Calculated properties

## CuMgCr4Se8 (space group F-43m), absolute temperature 300 K
r2SCAN results
3rd-order/2nd-order force ratio in percent for thermal displacements with classical statistics: 19
percentage share of four-phonon interactions in the scattering of heat-conducting phonons: 6
wave-like tunneling share of κL in percent: 2

## ZnIn2Se4 (space group P-42m), absolute temperature 300 K
r2SCAN+rVV10 results
3rd-order/2nd-order force ratio in percent for thermal displacements with classical statistics: 20
percentage share of four-phonon interactions in the scattering of heat-conducting phonons: 12
wave-like tunneling share of κL in percent: 1

## BaBiO(BO3) (space group Pnma), absolute temperature 300 K
r2SCAN results
3rd-order/2nd-order force ratio in percent for thermal displacements with classical statistics: 15
percentage share of four-phonon interactions in the scattering of heat-conducting phonons: 9
wave-like tunneling share of κL in percent: 10

## AgMg2WO6 (space group P1), absolute temperature 300 K
r2SCAN results
3rd-order/2nd-order force ratio in percent for thermal displacements with classical statistics: 17
percentage share of four-phonon interactions in the scattering of heat-conducting phonons: 9
wave-like tunneling share of κL in percent: 10

## BaAl2P2 (space group P2_1/c), absolute temperature 600 K
r2SCAN results
3rd-order/2nd-order force ratio in percent for thermal displacements with classical statistics: 27
percentage share of four-phonon interactions in the scattering of heat-conducting phonons: 8
wave-like tunneling share of κL in percent: 13

## Rb2S2 (space group P-62m), absolute temperature 300 K
r2SCAN+rVV10 results
3rd-order/2nd-order force ratio in percent for thermal displacements with classical statistics: 29
percentage share of four-phonon interactions in the scattering of heat-conducting phonons: 14
wave-like tunneling share of κL in percent: 14

## InS (space group R-3m), absolute temperature 300 K
r2SCAN+rVV10 results
3rd-order/2nd-order force ratio in percent for thermal displacements with classical statistics: 19
percentage share of four-phonon interactions in the scattering of heat-conducting phonons: 14
wave-like tunneling share of κL in percent: 0.00

## alpha-GeSe (space group Pnma), at 300 K
r2SCAN+rVV10 results
3rd-order/2nd-order force ratio in percent for thermal displacements with classical statistics: 18
percentage share of four-phonon interactions in the scattering of heat-conducting phonons: 12
wave-like tunneling share of κL in percent: 3

## gamma-MoC, absolute temperature 300 K
r2SCAN results
3rd-order/2nd-order force ratio in percent for thermal displacements with classical statistics: 9
percentage share of four-phonon interactions in the scattering of heat-conducting phonons: 1
wave-like tunneling share of κL in percent: 0.00

## Zn2Mn(PO4)2 (space group P2_1/c), absolute temperature 600 K
r2SCAN+U results
3rd-order/2nd-order force ratio in percent for thermal displacements with classical statistics: 19
percentage share of four-phonon interactions in the scattering of heat-conducting phonons: 36
wave-like tunneling share of κL in percent: 48

## CrO(SeO4) (space group P-1), absolute temperature 300 K
r2SCAN results
3rd-order/2nd-order force ratio in percent for thermal displacements with classical statistics: 16
percentage share of four-phonon interactions in the scattering of heat-conducting phonons: 21
wave-like tunneling share of κL in percent: 9

## MgTiNi2Sb2 (space group I-42d), absolute temperature 300 K
r2SCAN results
3rd-order/2nd-order force ratio in percent for thermal displacements with classical statistics: 15
percentage share of four-phonon interactions in the scattering of heat-conducting phonons: 3
wave-like tunneling share of κL in percent: 3